Simulation summary

When NiCrO4 in Cmcm is calculated with r2SCAN+U, the vibrational free energy (50 K) is 78 meV/atom, the vibrational free energy (100 K) is 77 meV/atom, the vibrational free energy (200 K) is 69 meV/atom, the vibrational free energy (298 K) is 55 meV/atom, the vibrational free energy (600 K) is -24 meV/atom and the vibrational free energy (1000 K) is -182 meV/atom.
We ran r2SCAN on Na2LiAlP2 in Cmce and found that its strongest infrared line is 339 cm-1, its strongest infrared line's intensity is 683 km/mol, its total infrared intensity is 2269 km/mol and its highest polar longitudinal frequency is 469 cm-1.
We ran r2SCAN+rVV10 on ZnSnAs2 in R3m (remark: may be too low, without LO-TO splitting) and found that its highest phonon frequency is 257 cm-1.
We ran HSE06 with spin–orbit coupling on electron transport in BaCuN in C2/c and found that its Seebeck coefficient at 600 K (doping 1e+18 per cm³) is -422 μV/K, its Seebeck coefficient at 600 K (doping 1e+19 per cm³) is -241 μV/K and its Seebeck coefficient at 600 K (doping 1e+20 per cm³) is -89 μV/K.
We ran PBEsol on HSE06 bands with spin–orbit coupling on electron transport in ordered In0.25Al0.75Sb in P-43m and found that its highest phonon energy is 40 meV.
When CrNb2O6 in C2/c (at 300 K) is calculated with r2SCAN+U, the frequency below which heat is carried in 100 nm grains (50%) is 82 cm-1 and the frequency below which heat is carried in 100 nm grains (90%) is 290 cm-1.
When ordered Mg0.75Hg0.25Te in P-43m is calculated with r2SCAN and r2SCAN+rVV10, the static permittivity is 10.0.
When Ag2SiTe3 in Cmc2_1 is calculated with HSE06 with spin–orbit coupling, the undoped Seebeck coefficient (600 K) is -65 μV/K and the undoped Seebeck coefficient (900 K) is 23 μV/K.